Crystal & Method & Remark & Result \\
\hline
amorphous Hf43Y37La15Al5 oxide & r²SCAN+rVV10 & a learned potential made the glass & harmonic cV at 100 K 0.147 J/(g K); harmonic cV at 150 K 0.216 J/(g K); harmonic cV at 200 K 0.269 J/(g K); harmonic cV at 250 K 0.307 J/(g K); harmonic cV at room temperature 0.334 J/(g K); harmonic cV at 400 K 0.367 J/(g K) \\
amorphous (Si0.58Ge0.3Zr0.12)O2 & r²SCAN+rVV10 & a learned potential made the glass; the cells have voids & harmonic cV at 500 K 0.752 J/(g K); harmonic cV at 600 K 0.795 J/(g K) \\
amorphous Hf54Ti46 oxide & r²SCAN+rVV10 & a learned potential made the glass & harmonic cV at 100 K 0.144 J/(g K); harmonic cV at 150 K 0.223 J/(g K); harmonic cV at 200 K 0.286 J/(g K); harmonic cV at 250 K 0.334 J/(g K); harmonic cV at room temperature 0.369 J/(g K); harmonic cV at 400 K 0.414 J/(g K) \\
amorphous Hf-Zr-Ba-O (cation ratio Hf:Zr:Ba = 46:29:25) & r²SCAN+rVV10 & a learned potential made the glass & harmonic cV at 500 K 0.364 J/(g K); harmonic cV at 600 K 0.374 J/(g K) \\
Ca-Zr-B-P glass (20 at.% Zr, 7 at.% B and 5 at.% P, balance Ca) & DFT-r2SCAN & a learned potential made the glass; the alloy has partly unmixed & harmonic cV at 500 K 0.509 J/(g K); harmonic cV at 600 K 0.513 J/(g K) \\
amorphous Ge42Ti27Nb19Hf12 oxide & r²SCAN+rVV10 & a learned potential made the glass & harmonic cV at 100 K 0.197 J/(g K); harmonic cV at 150 K 0.296 J/(g K); harmonic cV at 200 K 0.373 J/(g K); harmonic cV at 250 K 0.432 J/(g K); harmonic cV at room temperature 0.478 J/(g K); harmonic cV at 400 K 0.540 J/(g K) \\
amorphous Zr$_{0.54}$Y$_{0.46}$O$_{1.64}$N$_{0.086}$ & r²SCAN+rVV10 & a learned potential made the glass & harmonic cV at 100 K 0.182 J/(g K); harmonic cV at 150 K 0.283 J/(g K); harmonic cV at 200 K 0.359 J/(g K); harmonic cV at 250 K 0.413 J/(g K); harmonic cV at room temperature 0.451 J/(g K); harmonic cV at 400 K 0.498 J/(g K) \\
amorphous SiB0.515 (density 2.258 g/cm³) & r²SCAN+rVV10 & a learned potential made the glass & harmonic cV at 100 K 0.289 J/(g K); harmonic cV at 150 K 0.479 J/(g K); harmonic cV at 200 K 0.627 J/(g K); harmonic cV at 250 K 0.738 J/(g K); harmonic cV at room temperature 0.819 J/(g K); harmonic cV at 400 K 0.924 J/(g K) \\
Ni-B-P-Si glass (6 at.% B, 6 at.% P and 6 at.% Si, balance Ni) & DFT-r2SCAN & a learned potential made the glass & harmonic cV at 500 K 0.456 J/(g K); harmonic cV at 600 K 0.462 J/(g K) \\
amorphous Si-Ca-O (cation ratio Si:Ca = 56:44) & r²SCAN+rVV10 & a learned potential made the glass & harmonic cV at 500 K 0.910 J/(g K); harmonic cV at 600 K 0.957 J/(g K) \\
amorphous Si67N33 at 2.327 g/cm³ & r²SCAN+rVV10 & a learned potential made the glass & harmonic cV at 100 K 0.238 J/(g K); harmonic cV at 150 K 0.407 J/(g K); harmonic cV at 200 K 0.544 J/(g K); harmonic cV at 250 K 0.650 J/(g K); harmonic cV at room temperature 0.731 J/(g K); harmonic cV at 400 K 0.841 J/(g K) \\
W7Si2P glass & DFT-r2SCAN & a learned potential made the glass & harmonic cV at 500 K 0.175 J/(g K); harmonic cV at 600 K 0.177 J/(g K) \\
amorphous Ta-Te-O (cation ratio Ta:Te = 42:58) & r²SCAN+rVV10 & a learned potential made the glass & harmonic cV at 100 K 0.155 J/(g K); harmonic cV at 150 K 0.219 J/(g K); harmonic cV at 200 K 0.267 J/(g K); harmonic cV at 250 K 0.303 J/(g K); harmonic cV at room temperature 0.330 J/(g K); harmonic cV at 400 K 0.365 J/(g K) \\
amorphous Si-Ge-Se (33 at.% Ge and 33 at.% Se, balance Si) & r²SCAN+rVV10 & a learned potential made the glass & harmonic cV at 100 K 0.228 J/(g K); harmonic cV at 150 K 0.294 J/(g K); harmonic cV at 200 K 0.334 J/(g K); harmonic cV at 250 K 0.359 J/(g K); harmonic cV at room temperature 0.375 J/(g K); harmonic cV at 400 K 0.392 J/(g K) \\
amorphous S-As-Ga (29 at.% As and 18 at.% Ga, balance S) & r²SCAN+rVV10 & a learned potential made the glass & harmonic cV at 100 K 0.268 J/(g K); harmonic cV at 150 K 0.348 J/(g K); harmonic cV at 200 K 0.395 J/(g K); harmonic cV at 250 K 0.423 J/(g K); harmonic cV at room temperature 0.440 J/(g K); harmonic cV at 400 K 0.459 J/(g K) \\
amorphous Ge-Te-Sb (31 at.% Te and 27 at.% Sb, balance Ge) & r²SCAN+rVV10 & a learned potential made the glass & harmonic cV at 100 K 0.184 J/(g K); harmonic cV at 150 K 0.212 J/(g K); harmonic cV at 200 K 0.224 J/(g K); harmonic cV at 250 K 0.230 J/(g K); harmonic cV at room temperature 0.234 J/(g K); harmonic cV at 400 K 0.237 J/(g K) \\
amorphous In12Se88 & r²SCAN+rVV10 & a learned potential made the glass & harmonic cV at 500 K 0.295 J/(g K); harmonic cV at 600 K 0.296 J/(g K) \\
amorphous Si48Ba29Nb23 oxide & r²SCAN+rVV10 & a learned potential made the glass & harmonic cV at 500 K 0.571 J/(g K); harmonic cV at 600 K 0.598 J/(g K) \\
Fe-B-Mo glass (26 at.% B and 12 at.% Mo, balance Fe) & DFT-r2SCAN & a learned potential made the glass & harmonic cV at 100 K 0.212 J/(g K); harmonic cV at 150 K 0.305 J/(g K); harmonic cV at 200 K 0.363 J/(g K); harmonic cV at 250 K 0.402 J/(g K); harmonic cV at room temperature 0.428 J/(g K); harmonic cV at 400 K 0.459 J/(g K) \\
amorphous Ge-Se-As (33 at.% Se and 29 at.% As, balance Ge) & r²SCAN+rVV10 & a learned potential made the glass & harmonic cV at 100 K 0.221 J/(g K); harmonic cV at 150 K 0.270 J/(g K); harmonic cV at 200 K 0.293 J/(g K); harmonic cV at 250 K 0.306 J/(g K); harmonic cV at room temperature 0.313 J/(g K); harmonic cV at 400 K 0.320 J/(g K) \\
amorphous Si-P-K-O (cation ratio Si:P:K = 67:28:5) & r²SCAN+rVV10 & a learned potential made the glass; the cells have voids & harmonic cV at 500 K 0.955 J/(g K); harmonic cV at 600 K 1.02 J/(g K) \\
amorphous Sb10Se69Te21 & r²SCAN+rVV10 & a learned potential made the glass & harmonic cV at 500 K 0.263 J/(g K); harmonic cV at 600 K 0.264 J/(g K) \\
amorphous In64Ge30Sn6 oxide & r²SCAN+rVV10 & a learned potential made the glass & harmonic cV at 500 K 0.461 J/(g K); harmonic cV at 600 K 0.477 J/(g K) \\
amorphous Ge-Te-Sb (30 at.% Te and 25 at.% Sb, balance Ge) & r²SCAN+rVV10 & a learned potential made the glass & harmonic cV at 100 K 0.185 J/(g K); harmonic cV at 150 K 0.213 J/(g K); harmonic cV at 200 K 0.226 J/(g K); harmonic cV at 250 K 0.233 J/(g K); harmonic cV at room temperature 0.237 J/(g K); harmonic cV at 400 K 0.241 J/(g K) \\